DFT results

According to r²SCAN+rVV10, the reaction O-ZrI3* + NH3 → O-ZrI2(NH2)* + HI (co-reactant's ligand exchange; following O-H* + ZrI4 → O-ZrI3* + HI; the grafted Zr is bonded to one O and one OH of the surface) on α-cristobalite SiO2(101) with 4.9 single silanols per nm² (1.63 nm² cell) has a slab HOMO energy vs. vacuum after reaction (any gas-phase product removed) of -6.91 eV, an E_LUMO − E_vac of the slab after reaction, with any gaseous byproduct removed of -3.39 eV and a Δμ_⊥ per cell after the step vs. the surface before it (positive outward, any gas product removed) of 0.27 e Å. According to r²SCAN+rVV10, the etch step (*Ge)SiH(OH)2 + HF(g) + H2O(g) → *GeH + H2O(g) + SiHF(OH)2(g) (HF breaking the last Si-Ge back bond, with H2O as the proton's relay) on slab of Ge(111) whose top-layer atoms are each capped with one H (cell area 1.25 nm²) (remark: its k-points omit Γ, so the gap may be too wide) has a highest occupied orbital energy of the initial slab on the absolute vacuum scale of -5.02 eV, a slab conduction band minimum (CBM) including surface states, relative to vacuum, before reaction of -3.53 eV, a slab HOMO energy vs. vacuum after reaction, with any gas-phase product removed of -4.69 eV and a vacuum-referenced energy of the slab's lowest unoccupied state after reaction and desorption of any volatile product of -3.20 eV. According to r²SCAN+rVV10, the etch step (*N)SiF3 + H2O(g) → *NH + SiF3(OH)(g) (H2O breaking the last Si-N back bond; once the site has reacted with 2 HF; the site also has a dative bond to *NH2) on β-Si3N4(10-10) with 4.5 NH2 and 4.5 NH per nm² (1.32 nm² cell) has a slab HOMO energy vs. vacuum after reaction, with any gas-phase product removed of -4.80 eV, a vacuum-referenced energy of the slab's lowest unoccupied state after reaction and desorption of any volatile product of -0.75 eV and a change in supercell dipole along the outward surface normal, from the pre-reaction surface to the post-reaction surface free of gaseous products of 0.22 e Å. According to r²SCAN+rVV10, the reaction O-H* + Sn(OMe)4 → O-Sn(OMe)3* + MeOH (first ligand exchange) on hydroxylated α-phase Al₂O₃(0001) at 15.3 bridging OH per nm² (cell area 1.37 nm²) has a slab HOMO energy vs. vacuum after reaction (any gas-phase product removed) of -6.15 eV, an E_LUMO − E_vac of the slab after reaction, with any gaseous byproduct removed of -1.06 eV and a Δμ_⊥ per cell after the step vs. the surface before it (positive outward, any gas product removed) of -0.46 e Å.